DFT results

PBEsol ΔSCF on r2SCAN geometries gives the Sb–Sn complex (Sb(Si)–Sn(Ge)) in zinc-blende Si0.5Ge0.5 (F-43m) (an ordered alloy, charge +1, atom: Sb with 3 Ge at 2.60 Å and 1 Sn at 2.75 Å, part of the defect) (remark: such values missed their lab check, which had only other elements; one k-point can split like atoms by about 0.3 eV) a ΔE_B(Sb 3d) relative to Sb_Si (q = +1) of -0.09 eV.